We ran r²SCAN on AlNi<sub>24</sub>Fe<sub>3</sub>Si<sub>4</sub> in Pm-3m and found that its ρ is 8.36 g cm⁻³, its energy above the convex hull of competing phases is 25 meV/atom, its energy of cohesion is 4.92 eV/atom and its N(E<sub>F</sub>) is 0.63 per eV per atom.
When NbTaZr<sub>4</sub>N<sub>6</sub> in R3m is calculated with r²SCAN, the ρ is 8.67 g cm⁻³, the energy above the convex hull of competing phases is 62 meV/atom, the energy of cohesion is 7.18 eV/atom and the N(E<sub>F</sub>) is 0.06 per eV per atom.
When MgGa2C2 in P3 is calculated with r²SCAN, the formation energy per atom is -0.07 eV/atom.
We ran r2SCAN+rVV10 on SnZnNa<sub>2</sub> in P6<sub>3</sub>/mmc and found that its V/N is 24.5 Å³/atom.
We ran r²SCAN on VNbSrNaO<sub>6</sub>(1 0 2) in I4<sub>1</sub>22 and found that its γ<sub>surf</sub> is 1.14 J/m2.
When NbCrS<sub>2</sub> in Pc is calculated with r2SCAN+rVV10, the calculated band gap is 0.10 eV.
We ran GGA-PBEsol on Ti3Mn5Al in P63/mcm and found that its V/N is 12.6 Å³/atom.
When CuNi<sub>2</sub>Li<sub>6</sub>N<sub>3</sub> in P-3m1 is calculated with r²SCAN, the shear modulus G is 46 GPa and the E-modulus is 115 GPa.
When CoBr2 in I-42d is calculated with r2SCAN+rVV10, the bulk modulus B is 16 GPa. In experiments on CoBr2 (P-3m1), the bulk modulus is 24.9 GPa.
We ran r²SCAN on MgNb2N4 in P41212 and found that its formation energy per atom is -1.12 eV/atom.
When Nb<sub>8</sub>MnO<sub>7</sub> in P4/mmm is calculated with r²SCAN, the ρ is 7.39 g cm⁻³, the energy above the convex hull of competing phases is 68 meV/atom, the energy of cohesion is 6.54 eV/atom and the N(E<sub>F</sub>) is 0.23 per eV per atom.
When ScKCs<sub>2</sub>F<sub>6</sub>(1 1 0) in Fm-3m is calculated with r²SCAN, the valence band maximum below the vacuum level is 7.66 eV.
When SrPdBi2 in I4/mmm (no spin) is calculated with r²SCAN, the V/N is 28.7 Å³/atom.
We ran r2SCAN+rVV10 on AlSbSiO<sub>6</sub> in P2<sub>1</sub>2<sub>1</sub>2<sub>1</sub> and found that its calculated smallest direct gap is 2.64 eV.
We ran r2SCAN+U on brannerite-type zinc metavanadate and found that its net magnetization is 0.00 μB per atom.
When Mg3O2(TeO3) in P63mc is calculated with r2SCAN+rVV10, the V/N is 15.0 Å³/atom.